{"compound": "(110)-oriented Mg5Pd4Sn surface", "space_group": "P4/mmm, no. 123", "system": "film thickness 6.6 Å", "method": "BEEF-vdW", "remark": "doubtful: it includes the strain energy of another functional's geometry", "surface energy [J/m^2]": 0.96}
{"compound": "Hf2CSe", "space_group": "R3m", "system": "(11-20) surface, 6.8 Å film", "method": "r²SCAN", "surface energy [J/m^2]": 2.15}
{"compound": "Ca2NiC2", "space_group": "P-3m1, no. 164", "system": "V_Ni× center, 30-site supercell", "method": "rev-vdW-DF2", "electronic density of states near the Fermi level (within about 0.4 eV) [states/eV per atom]": 0.551}
{"compound": "BaAlGaSe4", "space_group": "Ama2", "method": "DSH", "theoretical E_g [eV]": 4.06}
{"compound": "TiAlIr2Co8", "space_group": "P-4m2", "method": "PBEsol+DMFT", "long-time d-shell moment in the paramagnet (maximum over sites) [μ_B]": 0.702, "largest instantaneous d-shell moment m_inst [μ_B]": 1.597, "quasiparticle mass enhancement": 1.938}
{"compound": "WMn2Si", "space_group": "Fm-3m", "system": "(110) surface, 4.1 Å film", "method": "r2SCAN+SOC", "remark": "doubtful: it includes the strain energy of another functional's geometry", "surface energy [J/m^2]": 2.34}
{"compound": "Ca4MgGa3", "space_group": "P4/mmm, no. 123", "system": "Al_Ga center (site 1 of 3), substitution level 1/12", "method": "GGA-PBEsol", "substitution energy [eV]": 0.52}
{"compound": "Ni2Ga2Al", "system": "slab cut parallel to the (11-20) plane, thickness t ≈ 8 Å (ordered-cell indices), Sn substitution at the outermost Al sites", "method": "DFT-LDA", "electronic density of states near the Fermi level (within about 0.2 eV) [states/eV per atom]": 0.419}